DFT results

Q: What does ωB97X-D3(BJ) give for gaseous YMe2(OH)⁻ (doublet, anion of: hydroxodimethylyttrium)?
A: The Y partial atomic charge (Hirshfeld) is 0.20 e, the Hirshfeld charge on each CH3 ligand is -0.42 e, the sum of Hirshfeld atomic charges over the OH ligand is -0.35 e, the Y Hirshfeld spin population is 0.90, the Hirshfeld fragment spin population per methyl ligand is 0.04 and the Hirshfeld Nα − Nβ for the hydroxo ligand is 0.01.

Task: estimate the HSE06 ΔSCF on r2SCAN+rVV10 geometries result for a surface O atom (bonded to Si, and to Hf of the adsorbate; level with the adsorbate-free surface's top heavy atom) beside the adsorbed product of the step O-H* + HfCl4 → O-HfCl3* + HCl on Si0.5Ge0.5(100) passivated with OH on the Si end and H on the Ge end of every dimer, switching sides from one dimer to the next in the row (coverage 0.82 per nm²) (remark: its lab check passed, but had no case like this; one random arrangement of the alloy; the product may have lower forms).
Answer: binding energy Eb of the oxygen 1s level with respect to the vacuum level of the surface without adsorbates (calibrated to one measured line) 536.12 eV

Q: What does ωB97M-V/SMD//B3LYP-D4 give for the aq. reaction producing NH3 + InBrCl2(H2O) from HBr + InCl2(NH2)(H2O) (undissociated molecules at 1 mol/L in pure water, no explicit solvent) (remark: checked against only a few measurements)?
A: The G(products) − G(reactants) at 25 °C is -51.7 kJ/mol and the electronic energy change of the reaction is -59.6 kJ/mol.

Task: estimate the r²SCAN result for the coherent twin interface on the (111) plane in cubic Pd (Fm-3m) (remark: not checked against measurements).
Answer: fault energy per unit area 77.3 mJ/m² and unrelaxed fault energy 79.2 mJ/m²

Q: What does harmonic transition-state theory on optB88-vdW//rev-vdW-DF2 give for the reaction Mo((CH3)3CN)2(N(CH3)2)2* → Mo((CH3)3CN)(N(CH3)2)2* + (CH3)3CN* on Mo(110) (remark: the same calculation in rev-vdW-DF2 missed its lab check on barriers)?
A: The log10 of the forward rate coefficient in s⁻¹ at 200 °C is 9.0, the log10 of the forward rate coefficient in s⁻¹ at 300 °C is 9.8, the log10 of the forward rate coefficient in s⁻¹ at 400 °C is 10.4, the log10(k_rev/s⁻¹) at 300 °C, per site at unit coverages is -6.4 and the log10 of the reactive sticking coefficient at 300 °C is 0.0.

Task: estimate the optB88-vdW on rev-vdW-DF2 geometries result for an ordered monolayer of the thiol C4H10S (R-SH → RS* + H*, R = butyl, H* on a surface anion) on bare rutile TiO2(110) (remark: not checked against measurements; sensitive to the slab's thickness; a small difference, which magnifies errors; at one density or more, not every molecule is bonded to the surface; at one density or more, protons moved, so the layer isn't quite the equation's product).
Answer: reaction energy ΔEr per molecule inserted into the monolayer (from 3.49 to 5.23 molecules/nm², negative if downhill) -0.4 eV

Q: What does r2SCAN+rVV10 give for SiMe3(NMe2) adsorbed on bare TiN(100) (coverage 0.86 per nm², intact)?
A: The min. d(N–Ti), adsorbate N to surface Ti is 2.53 Å, the largest Δd(Si-N) on adsorption is 0.057 Å and the largest Δd(C-N) on adsorption is 0.026 Å.

Q: What does LC-ωPBE-D3(BJ)/SMD//B3LYP-D4 give for acid hydrolysis of the Si–N bond in the SiCN cluster model Si(CH3)3-NHSiH3 by aqueous H3O⁺ (3 further explicit waters, etchant at 1 mol/L, associative path) (remark: this method missed its lab check)?
A: The G_rel of the reactant complex (RC) at 25 °C, with the infinitely separated reactants set to zero is 3.4 kJ/mol, the ΔG‡(TS1) vs. separated reactants (Si–O formation, 25 °C) is 36.9 kJ/mol, the free energy ΔG of the reaction intermediate referenced to infinitely separated reactants (adduct, 25 °C) is 32.2 kJ/mol and the Gibbs free energy change from the separated reactants to the product complex at 25 °C is -26.5 kJ/mol.

Task: estimate the r²SCAN result for an O atom (bonded to 1 In, 1 Ga and 1 Zn at 1.86 to 2.20 Å) in amorphous indium gallium zinc oxide with an atomic ratio of In:Ga:Zn = 3:1:2 (defect-free, quenched sample 4) (remark: such values missed their lab check; a learned potential made the glass).
Answer: NQCC C_Q for ¹⁷O 5.43 MHz and asymmetry parameter η of the electric field gradient tensor 0.22

Q: What does BEEF-vdW on rescaled rev-vdW-DF2 geometries give for atomic Si on the Rh(111) surface (1.8 Si atoms/nm², most stable site) (remark: the same calculation in rev-vdW-DF2 missed its lab check on pure metals)?
A: The adsorption energy (Si taken from solid Si, negative if exothermic) is -1.09 eV.

Q: What does transition-state theory with Eckart tunneling on PBE0-D3(BJ)//ωB97X-D3(BJ) (ωB97X-V for some structures) give for the gas-phase ligand exchange WOCl4 + Zn(C2H5)2 → WO(C2H5)Cl3 + Zn(C2H5)Cl (remark: not checked against measurements; overstated, as the saddle lies below the reactants; another path may be far faster)?
A: The log10(k∞/cm³ molecule⁻¹ s⁻¹) at 100 °C is -13.0, the log10(k∞/cm³ molecule⁻¹ s⁻¹) at 200 °C is -13.6, the log10(k∞/cm³ molecule⁻¹ s⁻¹) at 300 °C is -13.9 and the log10(k∞/cm³ molecule⁻¹ s⁻¹) at 400 °C is -14.1.

Task: estimate the r2SCAN+rVV10 result for charge-compensated Ga-doped tetragonal ZrO2 (P42/nmc) with Ga on 6.25% of cation sites and vacancies on 1.56% of O sites (clamped to the polar phase's (111) plane at +3% biaxial strain, in its own lowest orientation, one quasi-random Zr30Ga2O63 cell) (remark: the tetragonal cell is distorted, and is tetragonal only on average).
Answer: ρ 5.853 g/cm³ and effective infrared-active mode frequency 217 1/cm

Q: What does rev-vdW-DF2 give for the surface-bound F atom on the Si-terminated TaSi2(10-12) slab (1.0 F atoms/nm², most stable site)?
A: The maximum displacement of the host atoms is 0.15 Å and the deformation energy E_def of the host lattice is 0.12 eV.

Q: What does rev-vdW-DF2 give for an ordered monolayer of C6H6O (R-OH → RO* + H*, R = phenyl, H* on a surface anion) on bare α-Al2O3(0001) (2.56 molecules per nm², 1 per cell)?
A: The average number of bonds formed with the substrate is 1 per molecule and the bond length between the molecule's anchoring O atom and the substrate Al is 1.78 Å.

Q: What does r2SCAN-D4//ωB97X-D3(BJ) give for the gas-phase dissociative electron attachment e⁻ + AlMe3(NMe3) → AlMe2(NMe3) + CH3⁻ (remark: not checked against measurements)?
A: The minimum energy thermochemically required for the reaction at 0 K is 3.52 eV.

Q: What does r2SCAN+rVV10 give for wurtzite Al0.67Sc0.33N alloyed with Lu at 8.33% of the cation sites (stress-free, one quasi-random Al28Sc16Lu4N48 cell)?
A: The low-frequency dielectric constant for E ⊥ c, clamped cell is 9.80 and the static dielectric constant along c at fixed strain is 13.67.

Q: What does PBE0-D3(BJ)/SMD//B3LYP-D4 give for the aqueous oxidation of the Si-H bond of Si(OSiH3)3-H (a cluster model of silicon's native oxide) by HO2⁻ (3 further explicit waters, etchant at 1 mol/L, multistep oxidation) (remark: this method missed its lab check)?
A: The Gibbs free energy barrier at 25 °C (largest rise from the reactants or any preceding minimum) is 50.6 kJ/mol and the log10 k (Eyring, per bond, k in s⁻¹, 25 °C, 1 M etchant) is 3.9.

Q: What does LAK on r2SCAN geometries give for an O atom (bonded to 2 In and 1 Ga; 3.37 Å from the defect) at interstitial H (charge +1; as a hydroxyl; nearest metals In at 2.8 Å, In at 2.8 Å, Ga at 2.8 Å, In at 2.9 Å and Ga at 2.9 Å) in amorphous InGaZnO4 of low density (4.75 g/cm³) (remark: such values missed their lab check; a learned potential made the glass)?
A: The NQCC C_Q for ¹⁷O is 4.08 MHz.

Task: estimate the HSE06 on r2SCAN geometries result for a Zn atom (bonded to 4 O; 3.91 Å from the defect) at interstitial H (charge +1; as a hydroxyl; nearest metals Zn at 2.5 Å, In at 2.6 Å, Ga at 2.7 Å, In at 2.8 Å and Zn at 2.9 Å) in amorphous indium gallium zinc oxide with an atomic ratio of In:Ga:Zn = 1:1:4 (remark: such values missed their lab check; a learned potential made the glass).
Answer: C_Q (e²qQ/h) of ⁶⁷Zn -18.5 MHz

Task: estimate the PBEsol result for Ruddlesden-Popper Sr3Ti2O7 with 4 Pb for Sr in 2 formula units (lowest arrangement found, stress-free, space group P-1) (remark: not checked against measurements; functionals give different space groups).
Answer: calculated bandgap energy 2.2 eV

Task: estimate the PBEsol + defect scattering theory result for a Si vacancy defect (Vac_Si) in tetragonal Mo5Si3 (I4/mcm) (the 8h Si site) (remark: not checked against measurements).
Answer: isotropic average of the dilute-limit defect resistivity per at.% 22.2 μΩ cm per at.%

Q: What does DD-RSH-CAM give for a Ru substitutional on Ta (Ru_Ta) in ferroelectric TaLiO3 (R3c)?
A: The 300 K emission peak width (FWHM) for capture of a VBM hole by the -1 charge state is 0.71 eV.

Q: What does PBEsol on HSE06 geometries give for the C-H pair (C_i–H_i) in 4H-SiC (4H polytype, charge 0, spin 1/2, about Cs symmetry, nucleus: C with 1 H at 1.09 Å, 1 C at 1.40 Å and 2 Si at 1.81 Å, part of the defect, 1.4 Å from the atom with the most spin)?
A: The ¹³C Fermi contact term a is -8.09 MHz, the axial component b of the carbon-13 hyperfine tensor (A∥ = a + 2b) is 8.80 MHz and the local spin population from Voronoi analysis is 0.070 electrons.

Q: What does r2SCAN-D4//ωB97X-D3(BJ) give for the gas-phase dissociative ionization e⁻ + ZnEtCl → ZnCl⁺ + C2H5 + 2 e⁻ (remark: not checked against measurements)?
A: The minimum energy thermochemically required for the reaction at 0 K is 11.86 eV.